Sr2BeGe2O7 (P-42_1m) by r2SCAN → V/N 13.4 Å³ per atom
Ba3BeZr6Cl18 (R-3c) by r2SCAN+rVV10 → V/N 25.3 Å³ per atom
Rb2Ca2US6 (C2/m) by r2SCAN+rVV10 → V/N 29.2 Å³ per atom
Mg4Rh3Au (R-3m) by r2SCAN → V/N 15.2 Å³ per atom
Ca3Au4Zn4 (Immm) by r2SCAN → V/N 21.1 Å³ per atom
Y4Pd3Zn (Pmm2) by r2SCAN → V/N 22.6 Å³ per atom
Na3LaU2Te6 (C2/m) by r2SCAN+rVV10 → V/N 33.4 Å³ per atom
LaCoRuP2 (I-4m2) by r2SCAN → V/N 16.9 Å³ per atom